Calculated properties

Q: What does r2SCAN meta-GGA give for Fe₂P₂O₇ in C2/m?
A: The mean distance from the Fe site to its 6 nearest neighbours is 2.145 Å.